Crystal, Space group, Case, Functional, Result
2H-tungsten diselenide, -, -1.5% (0001) biaxial strain, GFN1-xTB (tight binding), energy relative to the unstrained structure 5.488 meV atom⁻¹; ⟨σ_∥⟩ (tension positive) -3.189 GPa
Ba3In2O3Se3, Imm2, -, r²SCAN, calculated lowest direct bandgap 0.786 eV